Simulation summary

Task: estimate the RPBE result for the (010) surface of LuY₂Ni [Pnma, orthorhombic] (remark: on (010), C next to Y, H to Lu and Y).
Answer: final-state energy E_FS for CH₄ dissociation (adjacent fragments, RPBE) -0.86 eV

Task: estimate the RPBE result for the (100) surface of SmPd2Pb [Pmma] (remark: on (100), nearest to Pd).
Answer: final-state energy E_FS for CH₄ dissociation (adjacent fragments, RPBE) 0.45 eV

Task: estimate the RPBE result for the (0001) surface of Ni6Ag3Zn2In13 [P3m1] (remark: on the first side of (0001), C next to In, H to Ag).
Answer: final-state energy E_FS for CH₄ dissociation (adjacent fragments, RPBE) 1.17 eV

Q: What does RPBE give for the (100) surface of Pd₃Sn₂Ge [P2₁/c, monoclinic] (remark: on (100), nearest to Pd and Sn)?
A: The final-state energy E_FS for CH₄ dissociation (adjacent fragments, RPBE) is 1.10 eV.